[MACE-MPA-0 (machine-learned potential)] Zn2SeTe (space group P3m1), at 4 GPa (remark: without LO-TO splitting): highest Γ-point phonon frequency = 220 cm^-1
[r2SCAN+rVV10] Ga5Al3Se8 (space group P3m1): hole effective mass mh* harmonically averaged over directions = 0.412 m0
[r2SCAN+rVV10] NbN (space group Fm-3m): average DOS within approximately ±0.2 eV of the Fermi level = 0.428 states/eV per atom, Fermi velocity averaged over the Fermi surface = 9.073 10⁵ m/s
[DFT (PBEsol)] distrontium rhodate (space group #139): magnetization M = 0.14 μB per atom
[r2SCAN+rVV10] AlGaN2 (space group P3m1), -3% biaxial strain in the (11-20) plane (remark: without LO-TO splitting): highest Γ-point phonon frequency = 763 cm^-1
[PET-OMat-S (machine-learned potential)] K4MoPtF12 (space group R-3m): frequency of the lowest Γ-point optical mode (negative values denote imaginary frequencies) = -60.66 cm^-1
[PET-OMAD-S (machine-learned potential)] AlAsNSb (space group #156), cell parameters taken from InAlNSb (remark: without LO-TO splitting): highest Γ-point phonon frequency = 623 cm^-1
[DFT (PBEsol)] LiMn2NaO4 (space group #25): magnetization M = 1.00 μB per atom